DFT-PBE gives a neutral vacant W site (next to 5 S and 1 Se) in a sheet of W2MoS5Se (27-atom simulation cell) (remark: doubtful) a conduction band minimum below the vacuum level of 5.44 eV.
In the lab, SiO2 (amorphous) shows an electron affinity of 0.9 eV (300 K, approximate). HSE06@PBE gives the (001) surface plane of alpha-cristobalite SiO2 in P41212, #92 (d_slab = 7.0 Å) a conduction band minimum below the vacuum level of 3.97 eV.
DFT-PBEsol predicts that a neutral vacant S site in a sheet of tin sulfide (SnS2) (36-atom simulation cell) has a conduction band minimum below the vacuum level of 5.17 eV.
HSEsol gives the (0001) surface plane of ilmenite-type ZnTiO3 in R-3, #148 (d_slab = 4.6 Å) a conduction band minimum below the vacuum level of 2.45 eV.
Experiment gives HgTe (F-43m) an electron affinity of 5.5 eV. PBE+D3(BJ) gives the (10-10) surface plane of wurtzite HgTe (d_slab = 16.0 Å) a conduction band minimum below the vacuum level of 4.59 eV.
HSE03 predicts that an atomically thin sheet of GeS has a conduction band minimum below the vacuum level of 3.18 eV.
DFT-PBE gives a (11-20)-oriented slab of ordered Mg0.5Zn0.5Se (~10 Å thick, outermost Se replaced by Te) a conduction band minimum below the vacuum level of 3.39 eV.
HSE06@PBE gives the (001) surface of PbI2 in P42/mnm (11.8 Å film) a conduction band minimum below the vacuum level of 3.73 eV.
DFT (r2SCAN) gives an atomically thin sheet of GeBrI in P3m1, #156 (layer count 3) (remark: doubtful) a conduction band minimum below the vacuum level of 3.53 eV.
DFT-PBE gives a sheet of BAs in P63/mmc (3 layers) a conduction band minimum below the vacuum level of 4.75 eV.
hybrid DFT (HSE06) gives the (110) surface plane of chalcopyrite AgAlSe2 (d_slab = 10.7 Å) a conduction band minimum below the vacuum level of 3.87 eV.
PBEsol+D3 gives an atomically thin sheet of ordered In0.5Ga0.5Se in P3m1, #156 (layer count 2) a conduction band minimum below the vacuum level of 4.72 eV.